1. single Cr atom adsorbed at a close-packed step of Cu(100): transition-state theory on RPBE with r2SCAN+rVV10's prefactor (remark: the same calculation in r2SCAN+rVV10 missed its lab check on barriers) terrace hopping rate per path at 25 °C 1.8e+06 s⁻¹, terrace hopping rate per path at 100 °C 3.2e+07 s⁻¹, terrace hopping rate per path at 250 °C 8.7e+08 s⁻¹, terrace hopping rate per path at 400 °C 5.4e+09 s⁻¹